DFT results

r2SCAN+rVV10 run on Ta2TiO6 (space group P42/mnm), (001) surface, 17.8 Å film finished: density of states within about 0.2 eV of the Fermi level = 0.243 states/eV per atom, spin polarisation near the Fermi level = 76.08 %, largest spin moment on one atom = 0.796 μB
DFT-HSE06 run on AgInTiS3 (space group Cmcm) finished: electron effective mass = 0.83 m_e